Relaxed structures from a DFT study of a free-standing (001) film of 6 cation layers cut from monoclinic (P21/c) Hf0.5Zr0.5O2; Hf and Zr in alternate planes, 2×1 cell, bare, doped with 2 Gd for Hf and 1 O vacancy per 53 Å² cell

They can include metastable forms, forms that only their symmetry keeps from distorting, and reference structures, such as a clean host or a free molecule. Many lattices were held, and may come from another functional. Learned potentials proposed many of the starting structures, and made any amorphous part.

A film (2 Gd, 10 Hf, 47 O and 12 Zr atoms), relaxed in r2SCAN+rVV10:
71
Lattice="10.2174 0 0 0 5.2076 0 0 0 29.4" pbc="T T F"
O 9.231 1.503 6.993
O 4.019 4.423 7.11
O 6.877 4.356 7.071
O 1.08 4.13 7.238
Hf 8.054 0.383 8.043
Zr 5.482 3.412 8.021
Zr 0.12 2.706 8.135
Hf 2.559 4.882 8.347
O 6.707 1.766 8.614
O 1.668 1.523 8.661
O 8.945 3.999 9.158
O 3.88 3.622 9.485
O 3.848 0.966 9.63
O 9.117 1.369 9.661
O 6.331 4.07 9.826
O 1.261 3.854 9.89
Hf 2.618 2.333 10.531
Hf 7.601 2.512 10.474
Zr 9.957 5.023 10.863
Zr 4.806 4.994 10.954
O 6.361 1.187 11.345
O 1.267 1.077 11.369
O 8.356 3.943 11.821
O 3.238 3.884 11.966
O 3.673 1.336 12.221
O 8.775 1.363 12.167
O 0.532 4.208 12.663
O 5.678 4.203 12.732
Hf 7.264 0.286 13.121
Hf 2.134 0.226 13.157
Zr 9.487 2.835 13.511
Zr 4.363 2.848 13.59
O 0.898 1.625 13.952
O 5.993 1.629 13.978
O 7.909 3.96 14.483
O 2.795 3.963 14.555
O 8.362 1.304 14.749
O 3.248 1.284 14.832
O 0.074 3.599 15.341
O 5.142 3.578 15.484
Hf 1.696 2.404 15.777
Hf 6.832 2.416 15.754
Zr 9.076 5.029 16.14
Zr 3.911 5.028 16.243
O 0.485 0.998 16.558
O 5.571 0.999 16.595
O 7.461 3.953 17.125
O 2.379 3.87 17.165
O 7.948 1.411 17.327
O 2.795 1.335 17.447
O 9.886 4.248 17.939
O 4.639 4.386 18.342
Hf 6.461 0.303 18.367
Hf 1.263 0.22 18.455
Zr 8.617 2.903 18.779
Zr 3.408 2.784 18.863
O 10.194 1.607 19.179
O 5.097 1.554 19.283
O 6.963 4.007 19.717
O 2.047 4.015 19.792
O 7.594 1.364 19.918
O 2.375 1.328 20.055
O 9.377 3.776 20.531
Gd 4.07 0.097 20.731
Gd 0.655 2.353 21.118
Zr 6.183 2.528 21.126
O 4.263 3.167 21.057
Zr 8.088 5.083 21.46
O 5.946 0.674 21.839
O 9.601 0.911 22.144
O 7.293 3.501 22.407

A film (2 Gd, 10 Hf, 47 O and 12 Zr atoms), relaxed in r2SCAN+rVV10:
71
Lattice="10.2174 0 0 0 5.2076 0 0 0 29.5" pbc="T T F"
O 9.227 1.429 7.019
O 6.883 4.296 7.066
O 4.02 4.364 7.113
O 1.091 4.046 7.249
Zr 5.487 3.353 8.016
Hf 8.041 0.315 8.067
Zr 0.114 2.638 8.153
Hf 2.562 4.814 8.357
O 6.7 1.711 8.626
O 1.648 1.443 8.697
O 8.955 3.94 9.166
O 3.888 3.555 9.492
O 3.846 0.904 9.628
O 9.106 1.309 9.689
O 6.346 4.035 9.804
O 1.271 3.796 9.905
Hf 2.621 2.266 10.539
Hf 7.593 2.462 10.485
Zr 9.968 4.963 10.876
Zr 4.813 4.936 10.952
O 1.259 1.036 11.41
O 6.366 1.128 11.353
O 8.381 3.88 11.816
O 3.249 3.821 11.977
O 3.679 1.262 12.217
O 8.78 1.296 12.203
O 0.551 4.133 12.674
O 5.721 4.096 12.678
Hf 7.272 0.208 13.126
Hf 2.139 0.168 13.175
Zr 9.511 2.764 13.526
Zr 4.378 2.786 13.574
O 0.891 1.535 14.016
O 5.981 1.523 13.984
O 7.944 3.888 14.46
O 2.805 3.895 14.57
O 3.253 1.24 14.826
O 8.36 1.23 14.797
O 0.104 3.559 15.365
O 5.207 3.582 15.377
Hf 6.827 2.345 15.749
Hf 1.725 2.354 15.811
Zr 9.061 4.934 16.163
Zr 3.95 4.964 16.219
O 0.45 0.99 16.636
O 5.53 1.033 16.638
O 7.528 3.807 17.065
O 2.39 3.874 17.196
O 7.896 1.261 17.399
O 2.829 1.344 17.456
O 9.918 4.116 18.003
O 4.759 4.235 18.087
Hf 1.311 0.183 18.4
Hf 6.304 0.329 18.456
Zr 8.64 2.733 18.7
Zr 3.52 2.816 18.947
O 10.074 1.311 19.278
O 5.1 1.626 19.399
O 7.23 4.066 19.6
O 1.82 3.864 19.808
O 2.36 1.24 20.039
O 7.521 1.378 20.053
O 9.332 3.314 20.726
O 4.281 3.732 20.816
Zr 0.814 2.274 21.037
Gd 6.218 2.897 21.139
Zr 8.615 5.155 21.095
Gd 2.639 4.828 21.664
O 0.196 0.551 21.91
O 7.215 4.584 22.272
O 1.892 3.018 22.481

A film (2 Gd, 10 Hf, 47 O and 12 Zr atoms), relaxed in r2SCAN+rVV10:
71
Lattice="10.2174 0 0 0 5.2076 0 0 0 29.5" pbc="T T F"
O 9.196 1.506 7.025
O 3.98 4.437 7.128
O 6.843 4.37 7.08
O 1.048 4.135 7.272
Zr 5.45 3.425 8.032
Hf 8.012 0.389 8.072
Zr 0.079 2.713 8.165
Hf 2.527 4.896 8.37
O 6.676 1.788 8.628
O 1.624 1.53 8.701
O 8.913 4.008 9.18
O 3.847 3.642 9.51
O 3.819 0.989 9.632
O 9.082 1.376 9.69
O 6.303 4.101 9.82
O 1.225 3.87 9.934
Hf 2.589 2.346 10.549
Hf 7.572 2.542 10.489
Zr 9.932 5.048 10.896
Zr 4.776 5.018 10.964
O 6.341 1.199 11.343
O 1.238 1.101 11.408
O 8.337 3.975 11.826
O 3.194 3.911 12.001
O 3.652 1.353 12.219
O 8.748 1.407 12.191
O 5.669 4.193 12.698
O 0.468 4.285 12.767
Hf 7.242 0.289 13.114
Hf 2.111 0.267 13.196
Zr 9.469 2.84 13.557
Zr 4.326 2.872 13.59
O 5.961 1.632 13.961
O 0.905 1.704 13.981
O 7.899 3.976 14.478
O 2.735 3.978 14.605
O 8.338 1.295 14.749
O 3.233 1.313 14.831
O 5.142 3.643 15.393
O 10.177 3.493 15.549
Hf 6.785 2.435 15.717
Hf 1.704 2.43 15.845
Zr 9.041 5.072 16.166
Zr 3.88 5.029 16.252
O 0.558 0.88 16.513
O 5.521 1.056 16.597
O 7.453 3.95 17.087
O 2.316 3.938 17.243
O 7.903 1.424 17.264
O 2.838 1.408 17.475
O 4.726 4.24 18.085
Hf 6.362 0.263 18.343
O 9.684 4.537 18.272
Hf 1.291 0.287 18.446
Zr 8.579 2.86 18.66
O 0.1 1.89 18.976
Zr 3.523 2.827 19.003
O 5.125 1.532 19.382
O 7.658 1.292 19.731
O 7.091 4.023 19.706
O 1.837 3.945 19.82
O 2.351 1.304 20.082
O 4.284 3.547 20.895
Zr 0.708 2.412 21.011
O 9.019 3.198 21.03
Gd 6.218 2.442 21.07
Zr 8.474 5.201 21.09
O 0.148 0.555 21.599
Gd 2.713 4.85 21.627
O 7.051 0.59 22.22
O 1.738 3.163 22.475

A film (2 Gd, 10 Hf, 47 O and 12 Zr atoms), relaxed in r2SCAN+rVV10:
71
Lattice="10.2174 0 0 0 5.2076 0 0 0 29.3" pbc="T T F"
O 8.965 1.42 7.043
O 6.653 4.316 7.022
O 3.778 4.394 7.092
O 0.873 4.002 7.23
Zr 5.249 3.383 7.97
Hf 7.763 0.32 8.093
Zr 10.074 2.638 8.155
Hf 2.314 4.809 8.347
O 6.429 1.741 8.631
O 1.352 1.407 8.743
O 8.733 3.967 9.152
O 3.661 3.549 9.471
O 3.591 0.906 9.598
O 8.826 1.336 9.719
O 6.134 4.113 9.728
O 1.05 3.811 9.892
Hf 2.379 2.265 10.528
Hf 7.319 2.501 10.482
Zr 4.585 4.952 10.919
Zr 9.741 4.978 10.87
O 6.128 1.148 11.369
O 1.002 1.084 11.47
O 8.188 3.872 11.791
O 3.044 3.828 11.959
O 3.45 1.253 12.181
O 8.553 1.262 12.248
O 5.569 4.011 12.547
O 0.375 4.073 12.616
Hf 7.041 0.182 13.128
Hf 1.916 0.157 13.174
Zr 9.328 2.747 13.517
Zr 4.176 2.788 13.529
O 5.706 1.434 14.03
O 0.594 1.396 14.147
O 7.805 3.896 14.427
O 2.645 3.896 14.55
O 8.099 1.249 14.838
O 3.036 1.271 14.754
O 5.137 3.725 15.2
O 0.017 3.66 15.269
Hf 6.563 2.34 15.748
Hf 1.523 2.328 15.836
Zr 8.914 4.941 16.111
Zr 3.813 4.999 16.155
O 5.134 1.394 16.779
O 10.215 1.295 16.878
O 7.46 3.671 17.039
O 2.436 3.699 17.171
O 2.573 1.126 17.279
O 7.658 1.039 17.499
O 9.806 4.05 17.82
O 4.861 4.283 17.874
Zr 8.923 2.388 18.435
Gd 3.98 2.368 18.481
Gd 1.252 5.168 18.59
Zr 6.553 4.942 18.708
O 0.261 1.709 19.532
O 5.415 1.179 19.686
O 7.769 3.576 19.656
O 2.732 1.186 20.233
O 7.9 1.023 20.316
O 5.37 3.838 20.415
O 0.293 4.067 20.58
Zr 4.205 0.078 21.186
Hf 1.286 2.384 21.153
Hf 6.622 2.446 21.185
O 2.817 3.768 21.48
Zr 9.045 5.015 21.453
O 0.096 1.234 22.253
O 5.39 1.252 22.278
O 7.826 3.658 22.278

A film (2 Gd, 10 Hf, 47 O and 12 Zr atoms), relaxed in r2SCAN+rVV10:
71
Lattice="10.2174 0 0 0 5.2076 0 0 0 29.3" pbc="T T F"
O 9.016 1.465 7.015
O 6.705 4.336 7.032
O 3.84 4.428 7.089
O 0.916 4.056 7.213
Zr 5.3 3.406 7.981
Hf 7.829 0.357 8.069
Zr 10.133 2.676 8.132
Hf 2.368 4.845 8.331
O 6.484 1.755 8.636
O 1.429 1.457 8.69
O 8.774 3.993 9.145
O 3.702 3.576 9.456
O 3.639 0.929 9.612
O 8.89 1.362 9.688
O 6.17 4.113 9.759
O 1.09 3.833 9.868
Hf 2.425 2.298 10.52
Hf 7.377 2.503 10.488
Zr 9.781 4.998 10.845
Zr 4.621 4.963 10.925
O 1.056 1.082 11.41
O 6.137 1.195 11.392
O 8.203 3.92 11.802
O 3.085 3.838 11.935
O 3.479 1.269 12.208
O 8.563 1.33 12.189
O 0.401 4.106 12.585
O 5.587 4.058 12.594
Hf 1.938 0.175 13.15
Hf 7.073 0.236 13.132
Zr 4.236 2.795 13.537
Zr 9.308 2.812 13.495
O 0.622 1.475 14.036
O 5.732 1.43 14.106
O 2.697 3.915 14.494
O 7.798 3.947 14.467
O 3.026 1.272 14.818
O 8.161 1.311 14.759
O 0.046 3.737 15.228
O 5.147 3.697 15.248
Hf 1.482 2.365 15.749
Hf 6.644 2.348 15.823
Zr 3.816 4.963 16.128
Zr 8.946 5.03 16.127
O 0.06 1.404 16.781
O 5.129 1.314 16.855
O 2.357 3.691 17.077
O 7.564 3.727 17.115
O 7.7 1.155 17.268
O 2.581 1.062 17.497
O 4.733 4.058 17.803
O 9.954 4.329 17.905
Zr 3.827 2.417 18.45
Gd 9.108 2.386 18.46
Gd 6.395 5.184 18.572
Zr 1.451 4.974 18.709
O 5.4 1.721 19.509
O 0.336 1.233 19.685
O 2.714 3.643 19.675
O 7.867 1.207 20.213
O 2.821 1.079 20.307
O 0.316 3.891 20.424
O 5.436 4.081 20.558
Hf 6.423 2.402 21.134
Zr 9.34 0.111 21.178
Hf 1.543 2.481 21.193
Zr 3.958 5.029 21.419
O 7.962 3.788 21.455
O 5.233 1.246 22.224
O 0.305 1.289 22.275
O 2.754 3.69 22.285

A film (2 Gd, 10 Hf, 47 O and 12 Zr atoms), relaxed in r2SCAN+rVV10:
71
Lattice="10.2174 0 0 0 5.2076 0 0 0 29.4" pbc="T T F"
O 9.058 1.461 6.986
O 6.744 4.346 6.982
O 3.873 4.412 7.035
O 0.958 4.05 7.172
Zr 5.342 3.409 7.928
Hf 7.865 0.355 8.036
Zr 10.173 2.677 8.098
Hf 2.411 4.843 8.285
O 6.526 1.765 8.587
O 1.464 1.453 8.662
O 8.821 3.996 9.1
O 3.752 3.582 9.413
O 3.692 0.934 9.537
O 8.926 1.363 9.665
O 6.222 4.13 9.699
O 1.137 3.84 9.83
Hf 7.417 2.521 10.437
Hf 2.474 2.295 10.461
Zr 9.825 5 10.814
Zr 4.674 4.981 10.871
O 6.201 1.199 11.343
O 1.095 1.102 11.384
O 8.265 3.905 11.742
O 3.131 3.857 11.889
O 3.541 1.288 12.113
O 8.626 1.301 12.193
O 5.632 4.081 12.544
O 0.452 4.107 12.564
Hf 2.008 0.183 13.092
Hf 7.112 0.241 13.104
Zr 4.26 2.81 13.482
Zr 9.39 2.791 13.456
O 0.675 1.439 14.042
O 5.801 1.481 14.051
O 7.861 3.919 14.365
O 2.71 3.925 14.464
O 3.123 1.293 14.664
O 8.191 1.295 14.806
O 0.041 3.668 15.246
O 5.151 3.699 15.203
Hf 1.568 2.334 15.728
Hf 6.704 2.457 15.748
Zr 3.876 5.034 16.084
Zr 8.976 4.994 16.091
O 0.157 1.203 16.815
O 5.327 1.397 16.856
O 7.289 4.106 16.874
O 2.435 3.741 17.036
O 2.663 1.177 17.131
O 7.807 1.426 17.479
O 9.736 3.957 17.845
O 4.766 4.402 17.923
Zr 6.449 0.15 18.448
Gd 3.881 2.472 18.434
Gd 1.274 5.203 18.358
Zr 8.902 2.484 18.862
O 7.421 3.833 19.567
O 10.077 1.021 19.732
O 5.203 1.303 19.71
O 2.476 1.307 19.901
O 7.618 1.282 20.256
O 10.197 3.521 20.642
O 4.54 3.801 20.808
Hf 6.253 2.68 21.161
Zr 8.709 4.941 21.212
Zr 3.979 0.501 21.329
Hf 0.943 1.8 21.326
O 7.469 3.819 22.218
O 5.404 1.366 22.333
O 9.785 0.883 22.353
O 2.424 1.04 22.418

A film (2 Gd, 10 Hf, 47 O and 12 Zr atoms), relaxed in r2SCAN+rVV10:
71
Lattice="10.2174 0 0 0 5.2076 0 0 0 29.3" pbc="T T F"
O 8.626 1.208 7.014
O 0.584 3.888 7.07
O 3.521 3.841 7.239
O 6.344 3.977 7.278
Zr 9.853 2.423 7.992
Hf 7.534 0.043 8.168
Hf 2.013 4.665 8.183
Zr 4.946 3.095 8.384
O 1.305 1.343 8.476
O 6.291 1.442 8.975
O 8.599 3.722 9.153
O 3.73 1.396 9.262
O 8.852 1.113 9.605
O 0.874 3.667 9.63
O 3.411 4 9.817
O 6.108 4.022 9.922
Hf 2.216 2.258 10.317
Zr 4.849 0.276 10.633
Hf 7.554 2.382 10.584
Zr 9.738 4.872 10.896
O 1.103 0.87 11.182
O 6.108 1.489 11.612
O 3.42 1.753 11.949
O 8.222 3.808 11.87
O 8.725 1.235 12.143
O 0.635 3.75 12.307
O 4.747 4.455 12.418
Gd 2.163 0.098 13.122
Gd 7.022 0.027 13.364
Zr 9.574 2.647 13.529
Zr 4.48 2.731 13.531
O 0.885 1.492 14.099
O 6.065 1.793 14.153
O 3.06 3.793 14.545
O 8.235 3.807 14.586
O 3.401 1.274 14.808
O 8.421 1.254 14.926
O 5.611 4.018 15.085
O 0.434 3.769 15.186
Hf 1.889 2.431 15.782
Hf 7.013 2.505 15.865
Zr 9.337 5.014 16.138
Zr 4.186 5.043 16.152
O 0.61 1.135 16.696
O 5.687 1.194 16.699
O 2.644 3.924 17.099
O 7.75 4.014 17.133
O 3.005 1.363 17.496
O 8.085 1.439 17.547
O 5.079 4.183 17.893
O 10.168 4.208 17.948
Hf 1.475 0.295 18.464
Hf 6.588 0.305 18.457
Zr 3.77 2.877 18.777
Zr 8.877 2.901 18.818
O 0.227 1.63 19.327
O 5.322 1.61 19.334
O 2.303 4.029 19.679
O 7.401 4.05 19.705
O 2.58 1.357 20.25
O 7.687 1.372 20.282
O 4.714 3.776 20.572
O 9.816 3.773 20.619
Hf 1.037 2.476 21.162
Hf 6.136 2.482 21.166
Zr 3.446 5.042 21.389
Zr 8.541 5.046 21.415
O 4.957 1.135 22.038
O 10.078 1.13 22.039
O 2.217 3.745 22.267
O 7.302 3.752 22.286

A film (2 Gd, 10 Hf, 47 O and 12 Zr atoms), relaxed in r2SCAN+rVV10:
71
Lattice="10.2174 0 0 0 5.2076 0 0 0 29.4" pbc="T T F"
O 6.588 4.507 7.023
O 8.832 1.627 7.175
O 3.697 4.645 7.2
O 0.945 3.864 7.37
Zr 5.177 3.584 7.963
Hf 7.596 0.521 8.197
Zr 9.917 2.76 8.366
Hf 2.22 4.868 8.496
O 6.23 1.934 8.769
O 8.781 4.329 9.127
O 0.978 1.297 9.203
O 3.566 3.599 9.528
O 3.442 0.992 9.643
O 6.089 4.386 9.677
O 8.596 1.62 9.832
O 0.989 3.912 10.099
Hf 2.257 2.319 10.659
Hf 7.027 2.671 10.67
Zr 9.693 0.089 10.896
Zr 4.512 5.054 10.941
O 5.818 1.345 11.551
O 8.34 3.88 11.72
O 0.813 1.573 11.942
O 3.059 3.817 12.022
O 3.308 1.141 12.18
O 8.301 1.208 12.194
O 5.776 3.93 12.305
O 0.272 4.56 12.853
Zr 7.132 5.201 13.241
Zr 2.082 5.128 13.278
Gd 9.491 2.633 13.368
Gd 4.436 2.566 13.514
O 5.881 1.118 14.323
O 7.879 3.763 14.555
O 2.817 3.791 14.679
O 2.914 1.147 14.879
O 8.41 1.107 14.915
O 0.179 3.351 15.385
O 5.324 3.549 15.422
Hf 6.912 2.244 15.867
Hf 1.818 2.42 16.056
Zr 9.152 4.813 16.171
Zr 4.119 4.924 16.219
O 0.588 0.837 16.551
O 5.565 1.045 16.842
O 7.624 3.748 17.193
O 2.561 3.883 17.262
O 8.011 1.2 17.571
O 2.869 1.321 17.638
O 10.024 4.09 18.023
O 4.911 4.138 18.069
Hf 1.354 0.142 18.504
Hf 6.466 0.177 18.564
Zr 8.732 2.747 18.86
Zr 3.675 2.777 18.934
O 0.16 1.546 19.302
O 5.242 1.525 19.442
O 2.165 3.927 19.798
O 7.271 3.907 19.785
O 7.593 1.241 20.337
O 2.491 1.252 20.371
O 4.584 3.645 20.739
O 9.683 3.627 20.658
Hf 0.937 2.375 21.209
Hf 6.041 2.358 21.27
Zr 3.315 4.935 21.519
Zr 8.442 4.908 21.473
O 4.865 1.004 22.141
O 9.985 0.995 22.052
O 2.071 3.628 22.371
O 7.22 3.619 22.377

A film (2 Gd, 10 Hf, 47 O and 12 Zr atoms), relaxed in r2SCAN+rVV10:
71
Lattice="10.2174 0 0 0 5.2076 0 0 0 29.4" pbc="T T F"
O 8.777 1.246 7.019
O 6.545 3.911 7.183
O 0.656 3.981 7.239
O 3.652 4.045 7.721
Hf 7.702 0.034 8.111
Zr 9.925 2.474 8.105
Zr 5.203 2.956 8.257
Hf 1.988 4.746 8.496
O 1.397 1.434 8.593
O 6.367 1.285 8.921
O 8.538 3.68 9.199
O 3.816 1.565 9.43
O 8.894 1.076 9.636
O 0.76 3.63 9.769
O 5.943 3.822 9.906
O 3.045 4.274 10.416
Hf 2.253 2.327 10.503
Zr 4.811 0.181 10.665
Hf 7.57 2.314 10.65
Zr 9.711 4.884 11.042
O 1.029 0.963 11.287
O 6.126 1.365 11.592
O 8.149 3.788 11.908
O 3.431 1.755 12.093
O 8.688 1.226 12.214
O 0.571 3.803 12.459
O 4.848 4.423 12.527
Gd 2.196 0.09 13.146
Gd 6.977 5.191 13.427
Zr 9.566 2.609 13.652
Zr 4.477 2.737 13.658
O 0.901 1.465 14.168
O 6.107 1.81 14.177
O 3.024 3.797 14.637
O 8.214 3.793 14.667
O 3.414 1.261 14.905
O 8.432 1.231 15.017
O 5.581 3.975 15.213
O 0.382 3.681 15.328
Hf 1.881 2.388 15.872
Hf 7.009 2.472 15.946
Zr 9.312 4.978 16.24
Zr 4.152 5.017 16.255
O 0.615 1.073 16.773
O 5.685 1.159 16.762
O 2.62 3.882 17.201
O 7.725 3.973 17.228
O 2.996 1.326 17.592
O 8.08 1.401 17.635
O 5.045 4.176 18.003
O 10.134 4.191 18.064
Hf 6.57 0.279 18.542
Hf 1.455 0.263 18.559
Zr 3.747 2.851 18.875
Zr 8.852 2.868 18.919
O 0.22 1.614 19.411
O 5.319 1.6 19.411
O 2.278 4.001 19.781
O 7.377 4.032 19.8
O 2.57 1.333 20.344
O 7.678 1.354 20.372
O 4.689 3.748 20.671
O 9.79 3.741 20.722
Hf 1.024 2.455 21.254
Hf 6.123 2.463 21.255
Zr 3.428 5.018 21.487
Zr 8.524 5.025 21.509
O 4.947 1.109 22.123
O 10.067 1.103 22.127
O 2.2 3.721 22.367
O 7.283 3.731 22.381
